Calculated properties

reaction Mo(acac)2* + O* → Mo(acac)* + CH3C(O)2CHC(CH3)O* on Mo(321), acac: acetylacetonate by harmonic transition-state theory on RPBE//rev-vdW-DF2 (remark: a much lower path may exist; only an estimate, as no saddle converged) → log10 of the forward rate constant in site⁻¹ s⁻¹ at 200 °C and unit coverages -8.2, log10 of the forward rate constant in site⁻¹ s⁻¹ at 300 °C and unit coverages -4.3, log10 of the forward rate constant in site⁻¹ s⁻¹ at 400 °C and unit coverages -1.6, log10(k_rev/s⁻¹) at 300 °C, per site at unit coverages -4.8
the reaction CCHCCH2O* → CCHCCHO* + H* on Ru(10-11) by harmonic transition-state theory on optB88-vdW//rev-vdW-DF2 (remark: the same calculation in rev-vdW-DF2 missed its lab check on barriers) → base-10 logarithm of the forward reaction rate constant in s⁻¹ at 200 °C 9.2, base-10 logarithm of the forward reaction rate constant in s⁻¹ at 300 °C 9.9, base-10 logarithm of the forward reaction rate constant in s⁻¹ at 400 °C 10.5, log10(k_rev/s⁻¹) at 300 °C, per site at unit coverages 5.1